Task: estimate the ωB97M-V//ωB97X-D3(BJ) result for the gas-phase dissociative ionization e⁻ + BMe(OtBu) → B(OtBu) + CH3⁺ + 2 e⁻ (remark: not checked against measurements).
Answer: reaction threshold energy from thermochemistry at 0 K 11.96 eV

Task: estimate the PBE0-D3(BJ)//ωB97X-D3(BJ) result for the gas-phase dissociative electron attachment e⁻ + C6H5Cl → Ph⁻ + Cl (parent molecule: chlorobenzene) (remark: not checked against measurements).
Answer: reaction threshold energy from thermochemistry at 0 K 3.23 eV

Task: estimate the B2GP-PLYP-D3(BJ)//ωB97X-D3(BJ) result for the gas-phase dissociative ionization e⁻ + Ru(acac)(CO) → Ru(CO) + acac⁺ (rearranged) + 2 e⁻ (acac: acetylacetonato) (remark: not checked against measurements).
Answer: reaction threshold energy from thermochemistry at 0 K 12.21 eV

Q: What does B2GP-PLYP-D3(BJ)//ωB97X-D3(BJ) give for the gas-phase dissociative electron attachment e⁻ + YH(NHMe)2 → YH(NHMe)⁻ + NHMe (remark: not checked against measurements)?
A: The reaction threshold energy from thermochemistry at 0 K is 3.16 eV.

Task: estimate the ωB97M-V//ωB97X-D3(BJ) result for the gas-phase dissociative ionization e⁻ + iPr → CMe2⁺ + H + 2 e⁻ (parent molecule: isopropyl radical) (remark: not checked against measurements).
Answer: reaction threshold energy from thermochemistry at 0 K 11.84 eV

Task: estimate the B2GP-PLYP-D3(BJ)//ωB97X-D3(BJ) result for dissociative electron attachment to gas-phase HfCl2(NH3) producing HfCl2⁻ and NH3 (remark: not checked against measurements).
Answer: reaction threshold energy from thermochemistry at 0 K -0.52 eV

Task: estimate the ωB97M-V//ωB97X-D3(BJ) result for the formation of the CO⁺/O⁻ ion pair in electron collisions with free CO2 molecules (remark: not checked against measurements).
Answer: reaction threshold energy from thermochemistry at 0 K 18.18 eV

Task: estimate the r²SCAN-D4//ωB97X-D3(BJ) result for the gas-phase dissociative electron attachment e⁻ + toluene → CH2Ph + H⁻ (remark: not checked against measurements).
Answer: reaction threshold energy from thermochemistry at 0 K 2.90 eV

Task: estimate the r²SCAN-D4//ωB97X-D3(BJ) result for the gas-phase ion-pair formation e⁻ + Si(NH2)4 → Si(NH2)3⁺ + NH2⁻ + e⁻ (remark: not checked against measurements).
Answer: reaction threshold energy from thermochemistry at 0 K 9.47 eV

Task: estimate the r²SCAN-D4//ωB97X-D3(BJ) result for the gas-phase dissociative electron attachment e⁻ + CHCl2I → CHClI + Cl⁻ (remark: not checked against measurements).
Answer: reaction threshold energy from thermochemistry at 0 K -0.61 eV

Q: What does B2GP-PLYP-D3(BJ)//ωB97X-D3(BJ) give for the gas-phase dissociative electron attachment e⁻ + IrMe → Ir⁻ + CH3 (remark: not checked against measurements)?
A: The reaction threshold energy from thermochemistry at 0 K is 1.35 eV.

Task: estimate the r²SCAN-D4//ωB97X-D3(BJ) result for the process TiHF(g) + e⁻ → TiH(g) + F⁺(g) + 2e⁻ (remark: not checked against measurements).
Answer: reaction threshold energy from thermochemistry at 0 K 23.85 eV

Q: What does PBE0-D3(BJ)//ωB97X-D3(BJ) give for dissociative electron attachment to gas-phase GeH3(CF3) forming CF3⁻ and GeH3 (remark: not checked against measurements)?
A: The reaction threshold energy from thermochemistry at 0 K is 1.61 eV.

Task: estimate the B2GP-PLYP-D3(BJ)//ωB97X-D3(BJ) result for the gas-phase DI process e⁻ + HN3 → 2e⁻ + N2⁺ + NH (parent molecule: hydrazoic acid) (remark: this method's mean absolute error is over its lab check's limit).
Answer: reaction threshold energy from thermochemistry at 0 K 16.25 eV

Task: estimate the PBE0-D3(BJ)//ωB97X-D3(BJ) result for the gas-phase dissociative electron attachment e⁻ + AlMe2(SiH3) → AlMe(SiH3)⁻ + CH3 (remark: not checked against measurements).
Answer: reaction threshold energy from thermochemistry at 0 K 2.05 eV

Task: estimate the B2GP-PLYP-D3(BJ)//ωB97X-D3(BJ) result for the gas-phase dissociative ionization e⁻ + Zr(NCO)4 → Zr(NCO)3⁺ + NCO + 2 e⁻ (remark: not checked against measurements).
Answer: reaction threshold energy from thermochemistry at 0 K 12.56 eV

Task: estimate the PBE0-D3(BJ)//ωB97X-D3(BJ) result for the gas-phase dissociative electron attachment e⁻ + GeH3(NEtMe) → GeH2(NEtMe) + H⁻ (remark: not checked against measurements).
Answer: reaction threshold energy from thermochemistry at 0 K 2.60 eV

Q: What does r²SCAN-D4//ωB97X-D3(BJ) give for the gas-phase dissociative electron attachment e⁻ + InMe(OH) → In(OH) + CH3⁻ (remark: not checked against measurements)?
A: The reaction threshold energy from thermochemistry at 0 K is 0.77 eV.

Task: estimate the PBE0-D3(BJ)//ωB97X-D3(BJ) result for the gas-phase dissociative electron attachment e⁻ + SiH2Me2 → SiHMe2⁻ + H (remark: not checked against measurements).
Answer: reaction threshold energy from thermochemistry at 0 K 2.95 eV

Q: What does r²SCAN-D4//ωB97X-D3(BJ) give for the SnFBr⁺ + Br + 2e⁻ channel in electron ionization of gaseous SnFBr2 (remark: not checked against measurements)?
A: The reaction threshold energy from thermochemistry at 0 K is 11.49 eV.

Task: estimate the PBE0-D3(BJ)//ωB97X-D3(BJ) result for the gas-phase dissociative electron attachment e⁻ + GaMe2(CH2SiMe3) → GaMe(CH2SiMe3) + CH3⁻ (remark: not checked against measurements).
Answer: reaction threshold energy from thermochemistry at 0 K 3.21 eV

Q: What does r²SCAN-D4//ωB97X-D3(BJ) give for the gas-phase DI process e⁻ + SiO(OH) → 2e⁻ + SiO⁺ + OH (remark: not checked against measurements)?
A: The reaction threshold energy from thermochemistry at 0 K is 14.17 eV.

Task: estimate the ωB97M-V//ωB97X-D3(BJ) result for the gas-phase dissociative ionization e⁻ + Ta(NMe2)4 → Ta(NMe2)3⁺ + NMe2 + 2 e⁻ (remark: not checked against measurements).
Answer: reaction threshold energy from thermochemistry at 0 K 8.61 eV

Task: estimate the PBE0-D3(BJ)//ωB97X-D3(BJ) result for the gas-phase dissociative ionization e⁻ + HfF3(OH) → HfF3⁺ + OH + 2 e⁻ (remark: not checked against measurements).
Answer: reaction threshold energy from thermochemistry at 0 K 13.67 eV